First-principles data

Calculations on the zinc-sodium pair ($\mathrm{Zn_{Si}}$–$\mathrm{Na_{i}}$) in diamond cubic Si (space group No. 227) (most stable geometry for each charge state) with r2SCAN yield a lowest principal value of the elastic dipole (positive if it expands the crystal) (charge -1, Fermi level at the valence band top) of 9.1 eV, a middle principal value of the elastic dipole (positive if it expands the crystal) (charge -1, Fermi level at the valence band top) of 9.1 eV and a highest principal value of the elastic dipole (positive if it expands the crystal) (charge -1, Fermi level at the valence band top) of 9.7 eV.
Calculations on the lithium-titanium pair ($\mathrm{Li_{Al}}$–$\mathrm{Ti_{Al}}$) in wurtzite AlN (most stable geometry for each charge state) with HSE06 (remark: not checked against measurements) yield a lowest principal value of the elastic dipole (positive if it expands the crystal) (charge -1, Fermi level at the valence band top) of -3.4 eV, a middle principal value of the elastic dipole (positive if it expands the crystal) (charge -1, Fermi level at the valence band top) of 12.0 eV and a highest principal value of the elastic dipole (positive if it expands the crystal) (charge -1, Fermi level at the valence band top) of 13.8 eV.
With DD-r2SCAN, we obtain for silver in an interstitial position in InGaZnO$_{4}$ (space group No. 10) (ordered cations, minimum-energy point on the diffusion path) (remark: a rival form or path lies close; not checked against measurements) a lowest principal value of the elastic dipole (positive if it expands the crystal) (charge +1, Fermi level at the valence band top) of 18.5 eV, a middle principal value of the elastic dipole (positive if it expands the crystal) (charge +1, Fermi level at the valence band top) of 20.3 eV and a highest principal value of the elastic dipole (positive if it expands the crystal) (charge +1, Fermi level at the valence band top) of 33.3 eV.
With r2SCAN, we obtain for copper in an interstitial position in rhombohedral perovskite LaAlO$_{3}$ (in the lowest-lying minimum on its diffusion path) (remark: rough, as the host's stress is far from linear; a rival form or path lies close; not checked against measurements) a lowest principal value of the elastic dipole (positive if it expands the crystal) (charge +1, Fermi level at the valence band top) of 13.4 eV, a middle principal value of the elastic dipole (positive if it expands the crystal) (charge +1, Fermi level at the valence band top) of 14.9 eV and a highest principal value of the elastic dipole (positive if it expands the crystal) (charge +1, Fermi level at the valence band top) of 27.3 eV.